B20 MnSi in P213, (001) surface, 11.2 Å film by r2SCAN meta-GGA (remark: doubtful) => work function 4.4 eV
ordered Hf0.5Ti0.5Si(010) surface in Pmc2_1, 5.1 Å thin film by DFT-LDA => work function 4.1 eV
Al2Cd in I4/mmm, (100) surface, 10.6 Å film by DFT (PBE) => work function 4.0 eV
CoNi2Si6(100) surface in Immm, 5.7 Å thin film by DFT (PBE) => work function 4.9 eV
ordered Sn0.5Ge0.5(001) surface in Pmma, 12.5 Å slab, dangling bonds saturated with H by rVV10 => work function 4.8 eV
B2 MgY in Pm-3m, (110) surface, 16.1 Å film by DFT (PBEsol) => work function 3.6 eV
NbWSi4(100) surface in C2/m, 12.1 Å thin film by DFT (PBE) => work function 4.3 eV
Ga2Ta3(100) surface in P4/mbm, 13.7 Å thin film by DFT (PBEsol) => work function 4.4 eV
TiVO4(010) surface in Cmmm, 6.5 Å thin film by DFT (PBEsol) => work function 5.2 eV
MgCu2O3 in Pmmn, (100) surface, 6.0 Å film by DFT (PBEsol) => work function 4.5 eV
ordered PdSe0.5Te0.5(11-20) surface in P-6m2, 6.1 Å thin film by DFT-LDA => work function 5.1 eV
VC, slab cut parallel to the (001) plane, approximately 8 Å thick, with W on the outermost V sites by DFT (PBEsol) => work function 4.5 eV